When the band of the C-C stretch of CH bonded to two C and Hf (2 modes per cell) at the reacting site after the step Si-H* + HfCp(NMe2)3 → Si-Hf(C5H5)(NMe2)2* + HNMe2 on hydrogen-terminated silicon (100)-(2×1) with one hydrogen atom at each end of every dimer (1.2 nm² surface cell) is calculated with r2SCAN+rVV10 (remark: not checked against measurements; this method's intensities are noisy on Si and Ge, and weak ones by twofold or more; the product may have lower forms), the infrared band strength per cell for out-of-plane polarisation is 0.3 km/mol.